DFT results

| crystal | space group | case | theory | decrease in kink formation energy upon structural relaxation [meV] | additional missing neighbours per kink compared with the unkinked step (within 3.20 Å) |
|---|---|---|---|---|---|
| rhodium | Fm-3m | step-edge kink (close-packed B step with triangular microfacets) on the (111) facet, from the unreconstructed (17 19 9) vicinal surface, kink spacing 12.0 Å, terrace width 7.7 Å | PBEsol | 16 | 1 |